Calculated properties

According to r2SCANh, WLa6O12 (R-3) has a calculated least direct gap of 4.47 eV, a calculated band gap with spin-orbit coupling of 4.34 eV, a density of 6.62 g/cm³ and an energy above competing phases of -13 meV/atom.
At the r2SCAN meta-GGA level, BiGe4Te5 (R-3m) shows a spin polarisation of the current, negative for the minority spin of 0.00 %, a lowest plasma frequency of any direction of 4.35 eV, a highest plasma frequency of any direction of 5.74 eV, a resistivity times mean free path of 17.4 10⁻¹⁶ Ω m², a resistivity times mean free path, along the best axis of 13.2 10⁻¹⁶ Ω m² and a resistivity times mean free path, along the worst axis of 20.7 10⁻¹⁶ Ω m².
At the r2SCANh level, Zn2HgMg2Se5 (I-4m2) shows a static permittivity of 10.1.
According to r2SCAN meta-GGA, TaTiN2 (R-3m) has a resistivity times mean free path of 5.5 10⁻¹⁶ Ω m², a resistivity times mean free path, along the best axis of 5.3 10⁻¹⁶ Ω m², a resistivity times mean free path, along the worst axis of 5.9 10⁻¹⁶ Ω m² and a spin polarisation of the current, negative for the minority spin of 0.00 %.
According to DFT (PBEsol), the (1 0 3) facet of AlInPd2 (P4/mmm) has a work function of 4.57 eV.
At the r2SCAN+rVV10 level, the (11-20) facet of Al4CdAs4Se (R3m) shows a surface energy of 0.84 J/m2.
According to r2SCAN meta-GGA, GaY3C (Pm-3m) has a mean absorption of a small sphere in water from 400 to 700 nm of 12.0 μm² per μm³.
At the r2SCANh level, VSbO5 (Cc) shows a volume of 13.8 Å³/atom.
According to HSE06 hybrid DFT, Nb2HfO7 (Pa-3) has a net moment of 0.00 μB/atom.
According to r2SCAN meta-GGA, Ti4Ni4Si7 (I4/mmm) has a width of the hyperbolic range of photon energy of 0.00 eV, a chroma C* of 6, a lightness L* of 76, a redness a* of 0.00, a yellowness b* of 6 and a least plasma energy over polarisations of 1.91 eV.
At the BEEF-vdW level, Mo6NdTe8 (R-3) (compare: mixture) shows a formation energy in BEEF-vdW of -0.352 eV per atom, a spread of the formation energy over BEEF-vdW's ensemble of 0.098 eV per atom, a spread of the energy above the mixture of its competing phases of 21 meV per atom and a share of the ensemble in which it lies below the mixture of its competing phases of 0.00 %.
At the r2SCAN meta-GGA level, Ac6P5 (C2/m) shows a volume of 33.5 Å³/atom.